DFT results

[r2SCAN+rVV10] Li3ZrCl7 (space group Cm): m*_DOS (electrons) = 5.1 m₀, conduction band effective density of states Nc at room temperature = 2.9e+20 cm⁻³, spacing of the two lowest CBs = 0.00 eV, effective mass of holes = 4.0 m₀, density-of-states mass md* for holes = 7.8 m₀, VB effective density of states at room temperature = 5.5e+20 cm⁻³
[r2SCAN+U+rVV10] Fr2NaVCl6 (space group Fm-3m): m*_DOS (electrons) = 8.6 m₀, conduction band effective density of states Nc at room temperature = 6.4e+20 cm⁻³, energy of the next same-spin conduction band above the lowest conduction band = 1.18 eV, energy offset to the CBM of the other spin channel = 1.18 eV, effective mass of holes = 8.6 m₀, density-of-states mass md* for holes = 7.8 m₀
[r2SCAN+rVV10] RbNaOsCl6 (space group C2): m*_DOS (electrons) = 17 m₀, conduction band effective density of states Nc at room temperature = 1.8e+21 cm⁻³, energy of the next same-spin conduction band above the lowest conduction band = 0.00 eV, effective mass of holes = 9.1 m₀, density-of-states mass md* for holes = 10 m₀, VB effective density of states at room temperature = 8e+20 cm⁻³
[r2SCAN+rVV10] C14H14O7Zn (space group P21): m*_DOS (electrons) = 4.5 m₀, conduction band effective density of states Nc at room temperature = 2.4e+20 cm⁻³, spacing of the two lowest CBs = 0.08 eV, effective mass of holes = 4.5 m₀, density-of-states mass md* for holes = 4.0 m₀, VB effective density of states at room temperature = 2e+20 cm⁻³
[r2SCAN+rVV10] CsTlMgBr6 (space group P312): m*_DOS (electrons) = 0.97 m₀, conduction band effective density of states Nc at room temperature = 2.4e+19 cm⁻³, spacing of the two lowest CBs = 3.35 eV, effective mass of holes = 3.3 m₀, density-of-states mass md* for holes = 14 m₀, VB effective density of states at room temperature = 1.3e+21 cm⁻³
[r2SCAN meta-GGA] RbPbGaF6 (space group P312): m*_DOS (electrons) = 1.2 m₀, conduction band effective density of states Nc at room temperature = 3.2e+19 cm⁻³, spacing of the two lowest CBs = 2.28 eV, effective mass of holes = 7.2 m₀, density-of-states mass md* for holes = 14 m₀, VB effective density of states at room temperature = 1.2e+21 cm⁻³
[r2SCAN+U] AgFe2Mo3O12 (space group P-1): m*_DOS (electrons) = 11 m₀, conduction band effective density of states Nc at room temperature = 9.2e+20 cm⁻³, energy of the next same-spin conduction band above the lowest conduction band = 0.00 eV, effective mass of holes = 40 m₀, density-of-states mass md* for holes = 10 m₀, VB effective density of states at room temperature = 8.5e+20 cm⁻³
[r2SCAN+rVV10] Sr2YAlTe5 (space group Cmc21): m*_DOS (electrons) = 0.59 m₀, conduction band effective density of states Nc at room temperature = 1.1e+19 cm⁻³, spacing of the two lowest CBs = 0.08 eV, effective mass of holes = 0.76 m₀, density-of-states mass md* for holes = 1.0 m₀, VB effective density of states at room temperature = 2.7e+19 cm⁻³
[r2SCAN+U] Li5Mn3Fe2O10 (space group P-1): m*_DOS (electrons) = 8.4 m₀, conduction band effective density of states Nc at room temperature = 6.1e+20 cm⁻³, energy of the next same-spin conduction band above the lowest conduction band = 0.15 eV, effective mass of holes = 14 m₀, density-of-states mass md* for holes = 15 m₀, VB effective density of states at room temperature = 1.5e+21 cm⁻³
[r2SCAN meta-GGA] Ag7VF12 (space group R-3): m*_DOS (electrons) = 11 m₀, conduction band effective density of states Nc at room temperature = 9.4e+20 cm⁻³, energy of the next same-spin conduction band above the lowest conduction band = 0.00 eV, energy offset to the CBM of the other spin channel = 0.49 eV, effective mass of holes = 3.2 m₀, density-of-states mass md* for holes = 5.4 m₀
[r2SCAN+rVV10] NaTlIn2I4 (space group P2/m): m*_DOS (electrons) = 0.34 m₀, conduction band effective density of states Nc at room temperature = 5e+18 cm⁻³, spacing of the two lowest CBs = 0.04 eV, effective mass of holes = 0.30 m₀, density-of-states mass md* for holes = 0.29 m₀, VB effective density of states at room temperature = 4e+18 cm⁻³
[r2SCAN meta-GGA] ThPa2O7 (space group R-3m): m*_DOS (electrons) = 13 m₀, conduction band effective density of states Nc at room temperature = 1.1e+21 cm⁻³, spacing of the two lowest CBs = 0.01 eV, effective mass of holes = 3.9 m₀, density-of-states mass md* for holes = 13 m₀, VB effective density of states at room temperature = 1.1e+21 cm⁻³
[r2SCAN+rVV10] TlTcH2Br8 (space group C2/m): m*_DOS (electrons) = 3.1 m₀, conduction band effective density of states Nc at room temperature = 1.3e+20 cm⁻³, energy of the next same-spin conduction band above the lowest conduction band = 0.49 eV, effective mass of holes = 1.2 m₀, density-of-states mass md* for holes = 4.7 m₀, VB effective density of states at room temperature = 2.6e+20 cm⁻³
[r2SCAN+rVV10] CsHF (space group I4/mmm): m*_DOS (electrons) = 1.3 m₀, conduction band effective density of states Nc at room temperature = 3.7e+19 cm⁻³, spacing of the two lowest CBs = 0.37 eV, effective mass of holes = 2.5 m₀, density-of-states mass md* for holes = 9.5 m₀, VB effective density of states at room temperature = 7.4e+20 cm⁻³
[r2SCAN+rVV10] Ba2MgBiAs (space group Cmc21): m*_DOS (electrons) = 0.21 m₀, conduction band effective density of states Nc at room temperature = 2.3e+18 cm⁻³, spacing of the two lowest CBs = 0.47 eV, effective mass of holes = 0.44 m₀, density-of-states mass md* for holes = 0.63 m₀, VB effective density of states at room temperature = 1.3e+19 cm⁻³
[r2SCAN meta-GGA] rock-salt AgBr (space group Fm-3m): m*_DOS (electrons) = 0.22 m₀, conduction band effective density of states Nc at room temperature = 2.6e+18 cm⁻³, effective mass of holes = 0.69 m₀, density-of-states mass md* for holes = 5.5 m₀, VB effective density of states at room temperature = 3.2e+20 cm⁻³, energy separation between the two highest valence bands = 0.00 eV [measured: hole mass = 0.79 m_e (single crystal, polaron mass; one of two values from band anisotropy, cyclotron resonance)]
[r2SCAN+U] CaMnP4O12 (space group C2/c): m*_DOS (electrons) = 0.53 m₀, conduction band effective density of states Nc at room temperature = 9.8e+18 cm⁻³, energy of the next same-spin conduction band above the lowest conduction band = 0.38 eV, density-of-states mass md* for holes = 24 m₀, VB effective density of states at room temperature = 2.9e+21 cm⁻³, spacing between the uppermost valence band and the next one of like spin = 0.05 eV
[r2SCAN+rVV10] Na3Ag3Sb2 (space group R-3m): m*_DOS (electrons) = 0.51 m₀, conduction band effective density of states Nc at room temperature = 9e+18 cm⁻³, spacing of the two lowest CBs = 0.79 eV, effective mass of holes = 0.63 m₀, density-of-states mass md* for holes = 1.2 m₀, VB effective density of states at room temperature = 3.4e+19 cm⁻³
[r2SCAN+rVV10] C5H6N2S (space group C2/c): m*_DOS (electrons) = 12 m₀, conduction band effective density of states Nc at room temperature = 1e+21 cm⁻³, spacing of the two lowest CBs = 0.00 eV, effective mass of holes = 8.1 m₀, density-of-states mass md* for holes = 11 m₀, VB effective density of states at room temperature = 9.3e+20 cm⁻³
[r2SCAN+rVV10] CdAs2 (space group P21/c): m*_DOS (electrons) = 0.15 m₀, conduction band effective density of states Nc at room temperature = 1.5e+18 cm⁻³, spacing of the two lowest CBs = 0.56 eV, effective mass of holes = 0.28 m₀, density-of-states mass md* for holes = 0.76 m₀, VB effective density of states at room temperature = 1.7e+19 cm⁻³ [measured: CdAs2 (tetragonal, I4122): hole mass = 0.346 m_e (single crystal, transverse, cyclotron resonance)]
[r2SCAN+rVV10] K3YPu2Se6 (space group C2/m): m*_DOS (electrons) = 20 m₀, conduction band effective density of states Nc at room temperature = 2.2e+21 cm⁻³, energy of the next same-spin conduction band above the lowest conduction band = 0.00 eV, density-of-states mass md* for holes = 18 m₀, VB effective density of states at room temperature = 1.9e+21 cm⁻³, spacing between the uppermost valence band and the next one of like spin = 0.00 eV
[r2SCAN+U] Ba2AgNi3F12 (space group C2/m): m*_DOS (electrons) = 8.1 m₀, conduction band effective density of states Nc at room temperature = 5.7e+20 cm⁻³, energy of the next same-spin conduction band above the lowest conduction band = 4.01 eV, energy offset to the CBM of the other spin channel = 3.72 eV, effective mass of holes = 6.6 m₀, density-of-states mass md* for holes = 4.3 m₀
[r2SCAN+rVV10] PbPaBr6 (space group R-3): m*_DOS (electrons) = 4.3 m₀, conduction band effective density of states Nc at room temperature = 2.2e+20 cm⁻³, energy of the next same-spin conduction band above the lowest conduction band = 0.01 eV, energy offset to the CBM of the other spin channel = 0.44 eV, density-of-states mass md* for holes = 25 m₀, VB effective density of states at room temperature = 3.2e+21 cm⁻³
[r2SCAN+rVV10] CaSn2S4 (space group Ama2): m*_DOS (electrons) = 0.90 m₀, conduction band effective density of states Nc at room temperature = 2.1e+19 cm⁻³, spacing of the two lowest CBs = 0.59 eV, effective mass of holes = 0.64 m₀, density-of-states mass md* for holes = 0.63 m₀, VB effective density of states at room temperature = 1.3e+19 cm⁻³